| Crystal | System | Method | Remark | Partial charge of the attacked lanthanum from Bader analysis [e] | Bader charge q(O) of the leaving atom [e] | Bader charge q of the O from the incoming molecule [e] | q_Bader(transferred H) [e] |
|---|---|---|---|---|---|---|---|
| La2Si2O7 in the amorphous state | reaction La-O + CH3OH → La-OCH3 + H-O of one molecule with one La-O bond, at one 2.16 Å bond picked for a low transition state and for a low product, with the attacked La bonded to 6 O, and the leaving O to 3 La at angles of 127° and 138° to the bond, at the transition state | r²SCAN+rVV10 | a learned potential made the glass; other bonds change too; the attacked bond doesn't fully break | 2.20 | -1.33 | -1.22 | 0.59 |
| LaAlO3 in the amorphous state | reaction La-O + CH3OH → La-OCH3 + H-O of one molecule with one La-O bond, at a typical 2.33 Å La–O bond (attacked La with CN = 7 to O, leaving O bound to 1 Al + 2 La, angles 98° and 131° to the bond), at the saddle point | r²SCAN+rVV10 | a learned potential made the glass; other bonds change too; the attacked bond doesn't fully break; a higher saddle may lie on the way | 2.17 | -1.49 | -1.31 | 0.59 |
| La2O3 in the amorphous state | reaction La-O + H2O → La-OH + H-O of one molecule with one La-O bond, at one 2.45 Å bond picked for a low transition state, with the attacked La bonded to 6 O, and the leaving O to 4 La at angles of 91°, 102° and 152° to the bond, with the molecule beside it, before it reacts | r²SCAN+rVV10 | a learned potential made the glass; other bonds change too | 2.12 | -1.38 | -1.37 | 0.63 |